Computed values

We ran SevenNet-0 (machine-learned potential) on the (112̄0) facet of Au₃Zn (space group P6̄m2) (thickness t = 4.4 Å) and found that its γ_surf is 0.8 J m⁻².